Computed values

1. In3BSb4 (I-42m): MACE-MPA-0 (machine-learned potential) bulk elastic modulus 48 GPa
2. Sc2SbAsSe6 (Pm): WC E_f -0.9 eV per atom
3. Hf5AlC2 (P-6m2): WC (remark: doubtful: it includes the strain energy of another functional's geometry) E_f -0.6 eV per atom
4. Sr2Cu2CdO2S2 (I4/mmm): DFT (r2SCAN) cell volume per atom 17 Å^3/atom
5. ordered Sn0.3Ge0.6Si0.1 (R3m): HISS cell volume per atom 26 Å^3/atom
6. V2RhSi2 (P4/mbm): optB88-vdW E_f -0.5 eV per atom
7. YGa (Cmcm): hybrid DFT (HSE06) (remark: without LO-TO splitting) ω_max(Γ) 209 cm⁻¹
8. K4SeSO6 (P3m1): DFT-LDA (remark: doubtful) directional harmonic mean hole mass ⟨1/mh*⟩⁻¹ 6.127 mₑ
9. Ni2Sn (Pmmn): DFT (r2SCAN) density 9.290 g/cm3, average distance from each atom to its closest neighbor 2.514 Å, lattice parameter along the a axis 3.020 Å, cell length b 4.051 Å, lattice parameter c 6.898 Å, mean distance between the tin site and the 11 closest atoms 2.669 Å
10. BaPd2Ag4 (I4/mmm): PET-OMAD-S (machine-learned potential) GH 26.80 GPa, Hill Young's modulus EH 73.37 GPa, elastic stiffness constant C11 119.1 GPa, elastic stiffness constant C12 102.4 GPa, elastic stiffness constant C13 58.62 GPa, elastic stiffness constant C33 161.6 GPa
11. Fe6AlGe (P4/mmm): PBEsol+DMFT largest local d moment surviving at long times in the paramagnet 1.718 μB, instantaneous d-shell moment (maximum over sites) 2.288 μB
12. HfNb3Ru2Zn2 (I4mm): PET-OMAD-S (machine-learned potential) bulk elastic modulus 159 GPa